{"compound": "Sc2Ir5P2", "space_group": "P4/mmm, No. 123", "system": "neutral vacancy on the Ir sublattice (VIr) (14-fold site), 36-atom cell, from the pure elements", "method": "r2SCAN", "formation energy [eV]": 1.74}
{"compound": "BaAu2InSn", "space_group": "I-4m2", "method": "r2SCAN", "density of states within about 0.2 eV of the Fermi level [states/eV per atom]": 0.446}